{"compound": "in-plane Pt diffusion at the Cu(111)/TiN(111) coincidence interface (Ti-terminated TiN)", "system": "4:3 lattice match, 30° rotation, strains of -2.4% and -2.4% in TiN", "method": "RPBE", "remark": "the same calculation in r2SCAN missed its lab check; an idealized interface", "relative energy of substitutional Pt, referenced to the most stable Pt state there [eV]": 0.00, "excess energy of the Pt_Cu–V_Cu defect complex over the most favorable Pt state there [eV]": 0.81}